Computed values

Formula; Space group; Theory; Calculated bandgap [eV]; experiment
CoBaGe; Cmme; r²SCAN+rVV10; 0.00; -
SnSb; I4mm; r²SCAN+rVV10; 0.00; SnSb (phase not stated): band gap = 0 eV (a metal, no gap)
C26H20Eu2N4O18; P-1; HSE06 hybrid DFT; 2.81; -
titanium(IV) sulfite; P2_1/c; HSE06 hybrid DFT; 3.23; -
CsInThCl6; P-31c; HSE06 hybrid DFT; 4.94; -
AuCuF6; P2_1/c; HSE06 hybrid DFT; 1.17; -
ZrVF6; Fm-3m; GW (G0W0@r²SCAN); 3.95; -
Sr2CeSnO6; P21/c; HSE06 hybrid DFT; 4.28; -
FrNb3O8; Cmcm; r2SCAN meta-GGA; 3.01; -
Ti4RhCu; Cmmm; r2SCAN meta-GGA; 0.00; -
Ba6P2NBr3; C2/m; HSE06 hybrid DFT; 1.92; -
Hf3Pt2Al4; C2/m; r2SCAN meta-GGA; 0.00; -